| Formula | Symmetry | Method | Minimum Co–P interatomic distance [Å] | Minimum Mg–P interatomic distance [Å] |
|---|---|---|---|---|
| MgCo2P2 | I4/mmm | r²SCAN | 2.20 | 2.89 |